DFT results

- V5CrGa2 (I4/mmm): r2SCAN meta-GGA real permittivity ε′ at 633 nm 8.5, ε″(633 nm) 33
- YMgNi₄ (F4̄3m): r2SCAN meta-GGA real permittivity ε′ at 633 nm -11, ε″(633 nm) 16
- Ba₂Ga₃Al₄Si (P4̄m2): r2SCAN meta-GGA real permittivity ε′ at 633 nm 6.3, ε″(633 nm) 29
- Cu2MnCr3O8 (R-3m): r2SCAN+U real permittivity ε′ at 633 nm 4.5, ε″(633 nm) 3.0
- Ti₂Pd₃In₂ (R3̄m): r2SCAN meta-GGA real permittivity ε′ at 633 nm 0.84, ε″(633 nm) 22
- Ba₃Pd₄As₄ (Pmmm): r2SCAN meta-GGA real permittivity ε′ at 633 nm 3.2, ε″(633 nm) 8.0
- SnTe₂ (R3̄m): r2SCAN+rVV10 real permittivity ε′ at 633 nm -0.01, ε″(633 nm) 13
- Cu₂NiSi (P4/mmm): r2SCAN meta-GGA real permittivity ε′ at 633 nm -5.6, ε″(633 nm) 16
- Ca₆In₂NF (Fm3̄m): r2SCAN meta-GGA real permittivity ε′ at 633 nm 6.5, ε″(633 nm) 6.4
- La2Rh3Au (R-3m): r2SCAN meta-GGA real permittivity ε′ at 633 nm -4.8, ε″(633 nm) 22
- PrIrGe₂ (Immm): r2SCAN meta-GGA real permittivity ε′ at 633 nm 6.3, ε″(633 nm) 16
- LaNi₄Ge₂ (R3̄m): r2SCAN meta-GGA real permittivity ε′ at 633 nm -4.0, ε″(633 nm) 14
- BaGeP (P2₁/m): r2SCAN+rVV10 real permittivity ε′ at 633 nm 6.1, ε″(633 nm) 6.4
- Ti6ZnSn (P-6m2): r2SCAN meta-GGA real permittivity ε′ at 633 nm -1.3, ε″(633 nm) 24
- MgAu4 (Imma): r2SCAN meta-GGA real permittivity ε′ at 633 nm -14, ε″(633 nm) 7.1
- Ca₃Pd₄In₂ (C2/m): r2SCAN meta-GGA real permittivity ε′ at 633 nm -4.7, ε″(633 nm) 7.2